{"formula": "CH3-functionalized a-SiO2 with 4.1 Si-CH3 sites per nm²", "case": "C atom (bonded to 2 H, O and C; one of 4 alike) of intact adsorbed Hf(OEt)4, coverage 0.34 × 10¹⁴ cm⁻²", "xc": "HSE06 ΔSCF on r2SCAN+rVV10 geometries", "remark": "its lab check passed, but had no case like this; one small patch, and a learned potential made the glass", "C 1s core-level binding energy (CLBE, from the surface's pre-adsorption vacuum level, aligned to one measured peak) [eV]": 290.96}
{"formula": "hydroxylated monoclinic HfO2(-111), with 2.3 terminal OH, 2.3 bridging OH and 2.3 H2O per nm²", "case": "C atom (in C5HF6O2; bonded to 3 F and C; one of 2 alike) of reacted hexafluoroacetylacetone (enol) (split into C5HF6O2 (on Hf) and H (on O)), coverage 0.76 per nm²", "xc": "r2SCAN ΔSCF on r2SCAN+rVV10 geometries", "remark": "its lab check passed, but had no case like this; other products may be lower", "C 1s core-level binding energy (CLBE, from the surface's pre-adsorption vacuum level, aligned to one measured peak) [eV]": 297.37}
{"formula": "hydroxylated α-Al2O3 (0001) facet with bridge-bonded OH at a surface concentration of 15.3/nm²", "case": "C atom (in a molecule with no bond to the surface; bonded to H, C and N; one of 2 alike) of intact adsorbed 1,3-dimethylimidazol-2-ylidene, coverage 0.73 × 10¹⁴ cm⁻²", "xc": "r2SCAN ΔSCF on r2SCAN+rVV10 geometries", "C 1s core-level binding energy (CLBE, from the surface's pre-adsorption vacuum level, aligned to one measured peak) [eV]": 290.64}